Simulation summary

compound & space group & case & method & result \\
\hline
Cu3Ag & Cmmm & - & DFT-LDA & lowest Γ-point phonon frequency excluding acoustic modes (imaginary reported as negative) 66.39 cm^-1 \\
rhombohedral ordered AlP₀.₅Sb₀.₅ & R3m, no. 160 & at a pressure of 4 GPa & r2SCAN meta-GGA & lowest Γ-point phonon frequency excluding acoustic modes (imaginary reported as negative) 41.99 cm^-1; isotropic average of the lattice thermal conductivity tensor at 300 K 25.02 W/(m·K); κ_L perpendicular to c at 300 K 30.64 W/(m·K); κ_l,avg (300 K, no isotope scattering) 25.26 W/(m·K) \\
hexagonal RbY₂CsS₄ & P6̄m2, no. 187 & - & BEEF-vdW & lowest Γ-point phonon frequency excluding acoustic modes (imaginary reported as negative) 42.62 cm^-1 \\
tetragonal Hf₅Ni₃ & P4/mmm, no. 123 & - & DFT (PBEsol) & lowest Γ-point phonon frequency excluding acoustic modes (imaginary reported as negative) 41.14 cm^-1 \\
CeScSi & I4/mmm & -3% biaxial strain in the (001) plane & SevenNet-0 (machine-learned potential) & lowest Γ-point phonon frequency excluding acoustic modes (imaginary reported as negative) 64.07 cm^-1 \\
tetragonal Fr₄Na₄Te₃Se & I4mm, no. 107 & uniaxial [110] strain of +2% & HSE06 hybrid DFT & lowest Γ-point phonon frequency excluding acoustic modes (imaginary reported as negative) 26.34 cm^-1 \\
zincblende BP & - & +1.5% [110]/[001] shear strain & DFT (PBEsol) & lowest Γ-point phonon frequency excluding acoustic modes (imaginary reported as negative) 802.1 cm^-1 \\
Ti2Ag & I4/mmm & -1% uniaxial strain along [001] & r2SCAN meta-GGA & lowest Γ-point phonon frequency excluding acoustic modes (imaginary reported as negative) 132.2 cm^-1 \\